Computed values

c-In2O3, Hf-vacancy pair (Hf_In–V_In) | HSE06 (remark: the host may rearrange around Hf_In–v_In(+1)) | metastable ε(+/0) − E_v 1.90 eV | metastable E_c − ε(+/0) 0.70 eV
ordered Hf0.5Zr0.5O2 (Pc, No. 7), La-Mg pair (La_Hf–Mg_Hf), ordered alloy structure | HSE06 | metastable ε(-/2-) − E_v 1.99 eV | metastable E_c − ε(-/2-) 3.59 eV | metastable ε(2-/3-) − E_v 1.44 eV | metastable E_c − ε(2-/3-) 4.14 eV
rutile GeO2 (P42/mnm, No. 136), As-Si pair (As_Ge–Si_Ge) | HSE06 | metastable ε(+/0) − E_v 3.73 eV | metastable E_c − ε(+/0) 0.01 eV | metastable ε(0/-) − E_v 3.28 eV | metastable E_c − ε(0/-) 0.45 eV
Ga1 N1, C-H pair (C_Ga–H_i) | HSE06 | metastable ε(2+/+) − E_v 2.25 eV | metastable E_c − ε(2+/+) 0.94 eV | metastable ε(+/0) − E_v 2.16 eV | metastable E_c − ε(+/0) 1.03 eV
baddeleyite-type HfO2, Sr-W pair (Sr_Hf–W_Hf) | HSE06 (remark: the host may rearrange around Sr_Hf–W_Hf(+2)) | metastable ε(2+/+) − E_v 0.85 eV | metastable E_c − ε(2+/+) 4.83 eV
β-Ga2O3 (C2/m), N on O's site next to a vacancy of Ga | PBE0 (remark: N_O–v_Ga can rearrange into a lower defect) | metastable ε(2-/3-) − E_v 3.35 eV
α-quartz SiO2, F-H pair (F_O–H_i) | r2SCAN | metastable ε(2+/+) − E_v 3.50 eV | metastable ε(+/0) − E_v 0.63 eV | metastable ε(-/2-) − E_v 5.50 eV
rutile TiO2 (P42/mnm), Mg on Ti's site next to Nb on Ti's site | HSE06 (remark: sensitive to the host's soft mode) | metastable ε(0/-) − E_v 0.25 eV | metastable E_c − ε(0/-) 3.14 eV